Calculated properties

the reaction Mo(N(CH3)2)2* + H* → Mo(N(CH3)2)* + HN(CH3)2* on Mo(111) was studied in r2SCAN+rVV10//rev-vdW-DF2 (remark: the same calculation in rev-vdW-DF2 missed its lab check; a lower minimum lies just before the saddle), where its transition-state energy relative to the separately adsorbed reactants equals 1.61 eV. Within transition-state theory on optB88-vdW//r2SCAN+rVV10, the reaction O-H* + InMe3 → O-InMe2* + CH4 (InMe3 = trimethylindium) on amorphous SiO2 with 4.1 OH per nm² (1.45 nm² cell, gas at 10 Pa) (remark: r2SCAN+rVV10 missed its lab check on sticking probabilities; one patch of a glass that a learned potential made; the slab has a lower form) is found to have a log10(net TOF / s⁻¹) at 150 °C, without competing reactions of 4.3, a log10(net TOF / s⁻¹) at 250 °C, without competing reactions of 4.2, a log10(net TOF / s⁻¹) at 350 °C, without competing reactions of 4.0 and a log10(net TOF / s⁻¹) at 450 °C, without competing reactions of 3.6.